| Crystal | Symmetry | Case | Functional | Calculated band gap [eV] | experiment |
|---|---|---|---|---|---|
| SrTa<sub>2</sub>O<sub>6</sub> | No. 55 | - | HSE | 4.67 | SrTa2O6 (orthorhombic, Pnma): band gap 4.4 eV |
| MgLa2GeO6 | R-3 | at 5 GPa | GW (G0W0 from HSE06) | 6.82 | - |
| Ti<sub>6</sub>PtAl<sub>2</sub> | No. 189 | - | r²SCAN | 0.00 | - |
| SrBi<sub>2</sub>O<sub>6</sub> | No. 162 | +1.5% (10-10) biaxial strain | HSE | 2.88 | unstrained SrBi2O6 (PbSb2O6 type, P-31m): band gap 1.93 eV |
| Ti<sub>2</sub>Cr | No. 63 | -1.5% (001) biaxial strain, out-of-plane dimension fixed | optB86b-vdW | 0.00 | - |
| Li<sub>2</sub>AuCl | No. 225 | - | HSEsol | 1.09 | - |
| Be2PN3 | Cmc21 | at 10 GPa | HISS | 7.10 | - |
| NaCl-type ScSe | - | +1% (001) biaxial strain | HSE | 0.00 | - |